YTaGe in I4/mmm, Hf substituting for Ta, 1 in 10 by r²SCAN+SOC (remark: doubtful: it includes the strain energy of another functional's geometry) => energy of substitution -0.20 eV
orthorhombic MoCo5Pt6 in Immm, orthorhombic, (001) face, 17.0 Å film by GGA-PBEsol => calculated Eg 0.00 eV
Pd9NiIn2 in P4/mmm, Ag substituting for Pd (site 3 of 4), 1 in 18 by GGA-PBEsol => DOS within ~0.4 eV of EF 1.019 states/eV per atom
monoclinic Ge7S2Te5 in Cm, monoclinic, neutral sulfur-on-tellurium antisite (S_{Te}) (site 1 of 5), 56-atom cell, from the pure elements by rev-vdW-DF2 (remark: doubtful: it includes the strain energy of another functional's geometry) => E_form -0.49 eV
tetragonal Pt6CuSb in P4/mmm, tetragonal, rhodium incorporated on the platinum sublattice (Rh_{Pt}) (next to 4 Cu and 8 Pt), 1 in 24 by SevenNet-l3i5 (machine-learned potential) => energy of substitution 0.37 eV
rhombohedral TiCuNi4 in R3m, rhombohedral by LDA => DOS within ~0.4 eV of EF 1.050 states/eV per atom, energy of mixing ΔE_mix (reference states: TiCu5 and TiNi5, both in space group F-43m) 0.994 meV atom⁻¹
Na3Ba3PBi2 in P-62m, (10-10) surface, 7.2 Å film by HSE06 => ionization energy 3.16 eV
tetragonal Ga5AlSn in P4/mmm, tetragonal, neutral gallium-on-tin antisite (Ga_{Sn}), 28-atom cell, from the pure elements by GGA-PBEsol => E_form 0.10 eV